Simulation summary

Formula	Symmetry	Case	Theory	Remark	Result
CsHgGaF₆ (cesium mercury gallium fluoride)	P312, no. 149	-	HSE	-	volume per atom 20 Å³/atom
Hg₃Be₃SeTe₅	P3m1, no. 156	+1% uniaxial strain along [0001]	r²SCAN	-	theoretical band gap 0.0 eV
Cr₅Fe intermetallic	Cmmm, no. 65	-	MEAM (force field)	-	volume per atom 12 Å³/atom
ordered ScTe₀.₇₅Se₀.₂₅	Cmmm, no. 65	-	DFT-LDA	-	theoretical band gap 0.0 eV
Ru₂Co₃Si₁₀ (ruthenium cobalt silicide)	R3̄m, no. 166	at 5 GPa	vdW-DF-C09	-	near-Fermi-level density of states (DOS, window half-width ≈ 0.4 eV) 0.378 states/eV per atom
WSbBi	I4/mmm, no. 139	-	rev-vdW-DF2	-	volume per atom 26 Å³/atom
CaCO3	Pmmn	on the lattice of SrCO3	RS-DDH	-	theoretical band gap 7.4 eV
B2 CoSi	-	-4.5% biaxial strain in the (001) plane, other dimensions held	r²SCAN	doubtful	near-Fermi-level density of states (DOS, window half-width ≈ 0.2 eV) 0.428 states/eV per atom
Ta₅Si₃ (tantalum silicide)	I4/mcm, no. 140	on the lattice of Pu5Si3	BLYP+SOC	-	near-Fermi-level density of states (DOS, window half-width ≈ 0.4 eV) 0.618 states/eV per atom
Rh₅Pt intermetallic	P6̄2m, no. 189	on the lattice of Pd5Pt	PET-OMat-S (machine-learned potential)	-	C44 31.47 GPa; Poisson's ratio (Hill) 0.333; longitudinal wave speed cL in a polycrystal 4.306 km s⁻¹; transverse wave speed cT in a polycrystalline solid 2.155 km s⁻¹; Debye temperature derived from elastic moduli 289.4 K
Na₂AuCoO₄ (sodium gold cobalt oxide)	Pm, no. 6	-1% biaxial strain in the (100) plane	GGA-PBEsol	-	theoretical band gap 0.5 eV
CuCo₅ intermetallic	Cmmm, no. 65	+2.25% biaxial strain in the (100) plane	r²SCAN	-	net magnetic moment μ 1.6 Bohr magnetons per atom